Calculated properties

Compound & System & Theory & Remark & Result \\
\hline
isolated S⁰–Sc⁰ atom pair & lowest state found, head-on (180° c.m. scattering), c.m. energies & scalar-relativistic MP2 & not checked against measurements & distance of closest approach (at 1 eV) 1.620 Å; distance of closest approach (at 3 eV) 1.562 Å; distance of closest approach (at 30 eV) 1.209 Å; distance of closest approach (at 100 eV) 0.938 Å; distance of closest approach (at 300 eV) 0.701 Å; distance of closest approach (at 1000 eV) 0.4529 Å \\
clean Ti(0001) & reaction MoO2Cl2 → MoO2Cl* + Cl* (dissociative adsorption), surface supercell of 1.19 nm² & r2SCAN+rVV10 & this method missed its lab check on barriers; a higher saddle may lie on the way; a lower path may exist; other bonds change too; r2SCAN+rVV10's magnetism here may be an artefact; the saddle covers only a later part of the step & activation barrier (from the start of the path) 0.23 eV; transition-state energy (relative to the separated reactants) -9.21 eV; reverse barrier 0.32 eV \\
dissociative electron attachment to gas-phase C$_2$H$_3$F forming CH$_2$⁻ and CHF & parent molecule: fluoroethylene & PBE0-D3(BJ)//ωB97X-D3(BJ) & not checked against measurements & thermochemical threshold energy at 0 K 6.49 eV \\
single platinum atom substituted into the rhodium lattice 2.2 Å beneath the (111) face & - & r2SCAN+rVV10 on rescaled rev-vdW-DF2 geometries & the same calculation in rev-vdW-DF2 missed its lab check on pure metals; the slab may have a lower magnetic state & substitution energy (Pt taken from solid Pt, Rh returned to solid Rh) 0.00 eV; segregation energy (from the like site 4.3 Å deep, negative if this site is favored) 0.08 eV \\